Simulation summary

A vacancy of Al next to a vacancy of O in theta-Al2O3 (C2/m) (charge +1, spin 1, on the Al site with 4 O at a mean 1.77 Å and the O site with 3 Al at a mean 1.83 Å, about C1 symmetry, nucleus: Al with 6 O at 1.82 to 1.95 Å, part of the defect, 3.57 Å from the atom with the most spin) was studied in PBEsol on HSE06 geometries (remark: the isotropic part lacks core polarization), where its ²⁷Al isotropic hyperfine coupling constant equals -9.80 MHz and its b(²⁷Al) = (A_∥ − A_iso)/2 equals 0.23 MHz.
HfCl4 adsorbed on a full inhibitor layer of hexanethiol (bound by HexSH → C6H13S* + ½ H2; 6.1 per nm²) on bare W(110) (1.48 nm² cell, gas at 10 Pa) was studied in transition-state theory on optB88-vdW//r2SCAN+rVV10 (remark: not checked against measurements; with estimated vibrations), where its log10 of the equilibrium site occupancy (fraction of sites) by the intact molecule at 250 °C, neglecting reactions equals -10.2.
Au3Rb2 (#71) (r2SCAN-relaxed structure, a < b < c) was studied in r2SCAN with spin–orbit coupling + Boltzmann transport with a constant mean free path (remark: not checked against measurements), where its Δρ_⊥/ρ_0 (orbital, averaged over three axes, Bλ = 100 T·nm) equals 0.90 %, its Δρ_⊥/ρ_0 (orbital, averaged over three axes, Bλ = 1000 T·nm) equals 22 %, its orbital LMR at B × MFP = 100 T nm (mean of three axes) equals 0.39 % and its orbital LMR at B × MFP = 1000 T nm (mean of three axes) equals 8.2 %.
An O atom (bonded to 2 In and 2 Zn; 3.42 Å from the defect) at an O vacancy (charge +2; the missing O was bonded to 2 In and 1 Zn; nearest metals In at 2.3 Å, Zn at 2.3 Å, In at 2.7 Å, Zn at 2.8 Å and Zn at 2.9 Å) in amorphous In-Zn oxide (In:Zn = 1:3) was studied in r2SCAN (remark: such values missed their lab check; a learned potential made the glass), where its ¹⁷O QCC (C_Q) equals 3.50 MHz and its asymmetry η_Q of the quadrupole coupling tensor equals 0.21.
the reaction Co(Me-amd)2(g) → Co(s) + 2 CH3NC(CH3)NCH2(g) + H2(g) (Me-amd: N,N'-dimethylacetamidinate) was studied in ωB97M(2) with measured sublimation enthalpies (remark: the same calculation in ωB97M-V missed its lab check), where its ΔH_rxn(298 K) equals 1.72 eV.
Within ωB97M-V/SMD//B3LYP-D4, Si–Si bond rupture on H₂O attack in aqueous medium (silicon represented by the cluster SiH2(OH)–SiF3) (+3 explicit H2O, pure H2O, associative) (remark: this method missed its lab check) is found to have an in vacuo electronic energy contribution to the free energy of activation at 25 °C of 47.0 kJ/mol, a continuum solvation component of the Gibbs free energy barrier at 25 °C of -47.4 kJ/mol, a ΔZPE‡ at 25 °C of 6.5 kJ/mol, a finite-temperature enthalpy correction to the Gibbs free energy barrier (without ZPVE) at 25 °C of -0.3 kJ/mol and a ΔG‡ − ΔH‡ at 25 °C (entropic term, −TΔS‡) of 43.4 kJ/mol.
the ligand-exchange equilibrium [TeOF3(OH)2]⁻ + HF ⇌ [TeOF4(OH)]⁻ + H2O in water was studied in DLPNO-CCSD(T)/CBS//B3LYP-D4 plus ωB97M-V/SMD solvation with no outer waters (remark: not checked against measurements, and ωB97M-V/SMD's mean absolute error on binding constants is 8.1 log units), where its log_10 K (25 °C) equals 3.2.
An O atom (bonded to 2 In, 1 Ga and 1 Zn; 3.73 Å from the defect) (the higher in coupling of 2 such) at interstitial H (charge +1; as a hydroxyl; nearest metals Zn at 2.3 Å, Zn at 2.4 Å, In at 2.5 Å, Ga at 2.7 Å and Ga at 3.4 Å) in reduced-density amorphous InGaZnO4 (ρ = 5.53 g cm⁻³) was studied in HSE06 on r2SCAN geometries (remark: such values missed their lab check; a learned potential made the glass), where its ¹⁷O QCC (C_Q) equals 3.99 MHz.